First-principles data

PBE+D3(BJ) run on coccinite (mercuric iodide), sheet, layer count 2 finished: average electron effective mass = 0.29 mₑ
GGA-PBEsol run on InScZnO4 in R3m, #160 finished: hole effective mass (harmonic mean over directions) = 1.938 mₑ, Voigt–Reuss–Hill shear modulus = 53.29 GPa, E_VRH = 144.0 GPa, elastic constant C11 = 254.5 GPa, elastic constant C12 = 161.7 GPa
PBE+D3(BJ) run on WMoP2Cl2 in P3m1, #156, O-on-Cl substitution (next to 3 Mo), on 1 of 8 sublattice sites finished: computed widest band gap in the vicinity of the Fermi level = 0.332 eV, computed energy of the lowest unoccupied state relative to the highest occupied state = 0.000 eV
HSE06@PBE run on Ge2N2O (110) in Imm2, #44, 5.9 Å thick film finished: computed bandgap energy = 2.6 eV